## manganese molybdenum iron arsenide (MnMoFe2As4) (Pm)
PBEsol+DMFT results
max. long-lived d moment (PM state): 2.811 μB
max. instantaneous d moment: 3.148 μB